With r2SCAN+rVV10, we obtain for the reaction MoCl5 → MoCl4* + Cl* at a full inhibitor layer of acetylacetone (enol) (bound by Hacac → C5H7O2* + ½ H2; 2.5 per nm²), less one molecule per cell, on clean ruthenium (0001) surface (1.57 nm² of surface per supercell) a reacting Mo-Cl distance at the transition state of 3.07 Å and a reacting Cl-Ru distance at the transition state of 2.76 Å. Calculations on the reaction MoCl5 → MoCl4* + Cl* at a full inhibitor layer of bis(dimethylamino)dimethylsilane (bound by SiMe2(NMe2)2 → SiC4H12N* + C2H6N*; 1.3 per nm²), less one molecule per cell, on clean tungsten (110) surface (1.48 nm² of surface per supercell) with r2SCAN+rVV10 yield a reacting Mo-Cl distance at the transition state of 2.97 Å, a reacting Mo-W distance at the transition state of 3.92 Å and a reacting Cl-W distance at the transition state of 3.27 Å. With r2SCAN+rVV10, we obtain for the reaction MoO2Cl2 → MoO2Cl* + Cl* at a full inhibitor layer of ethanol (bound by EtOH → C2H5O* + ½ H2; 5.9 per nm²), less one molecule per cell, on clean molybdenum (110) surface (1.54 nm² of surface per supercell) (remark: an unconfirmed saddle; the reference layer relaxed to a lower form) a reacting Mo-Cl distance at the transition state (shorter of two) of 2.63 Å, a reacting Mo-Cl distance at the transition state (longer of two) of 2.79 Å and a reacting Mo-Mo distance at the transition state of 2.50 Å. Calculations on the reaction MoO2Cl2 → MoO2Cl* + Cl* at a full inhibitor layer of aniline (bound by aniline → aniline*; 1.8 per nm²), less one molecule per cell, on bare Pt(111) (1.67 nm² cell) with r2SCAN+rVV10 yield a reacting Mo-Cl distance at the transition state of 3.56 Å, a reacting Mo-Pt distance at the transition state of 2.45 Å and a reacting Cl-Pt distance at the transition state of 3.22 Å. With r2SCAN+rVV10, we obtain for the reaction MoO2Cl2 → MoO2Cl* + Cl* at a full inhibitor layer of bis(dimethylamino)dimethylsilane (bound by SiMe2(NMe2)2 → SiC4H12N* + C2H6N*; 1.1 per nm²), less one molecule per cell, on pristine (100) surface of TiN (1.78 nm² of surface per supercell) (remark: its electronic state is in doubt) a reacting Mo-Cl distance at the transition state of 3.91 Å and a reacting Cl-Ti distance at the transition state of 2.66 Å.